Calculated properties

crystal & space group & case & theory & lowest ω$_{opt}$(Γ) (< 0 if imaginary) [cm^-1] \\
\hline
GeLa$_{3}$ & #221 & - & PET-MAD-S 1.6 (machine-learned potential) & -39.95 \\
GaNiTa & #216 & +2% biaxial strain in the (001) plane, other dimensions held & r²SCAN & 184.1 \\